Calculated properties

Co2Rh [Immm, #71], (010)-oriented surface, 9.0 Å thick layer by DFT (LDA) → density of states within about 0.2 eV of the Fermi energy 1.570 states/eV per atom, spin polarisation near the Fermi level -52.36 %, maximum spin magnetic moment on a single atom 1.972 μ_B
ZrHf5N6 [P-62m, #189] by DFT-PBE → atomic volume 11.8 A^3/atom